First-principles data

- 4H-CSi, Mg<sub>Si</sub>-C<sub>Si</sub> associate, 4H, charge state +1, S = 3/2, hexagonal and quasi-cubic Si sites, approximately Cs symmetry: HSE06 (remark: such values missed their lab check; not corrected for spin contamination; values under 150 MHz may be the supercell's) ZFS parameter D (spin-spin only) 551 MHz, spin-spin ZFS parameter abs(E<sub>SS</sub>) 64 MHz
- MgO (magnesium oxide), V<sub>Mg</sub>-N<sub>O</sub> associate, +1 charge state, spin-1, near-Cs symmetry: PBEsol on HSE06 geometries (remark: such values missed their lab check; not corrected for spin contamination) ZFS parameter D (spin-spin only) 32883 MHz, spin-spin ZFS parameter abs(E<sub>SS</sub>) 213 MHz
- AlN (aluminum nitride), Mg<sub>Al</sub>-C<sub>N</sub> associate, 0 charge state, spin-1, near-Cs symmetry: PBEsol on HSE06 geometries (remark: such values missed their lab check; the ground state is unsure; not corrected for spin contamination) ZFS parameter D (spin-spin only) 12678 MHz, spin-spin ZFS parameter abs(E<sub>SS</sub>) 169 MHz
- zincblende BN, H<sub>i</sub>-V<sub>B</sub> associate, charge state 0, S = 1, approximately C_3v symmetry: HSE06 (remark: such values missed their lab check; not corrected for spin contamination) ZFS parameter D (spin-spin only) 3733 MHz, spin-spin ZFS parameter abs(E<sub>SS</sub>) 0.00 MHz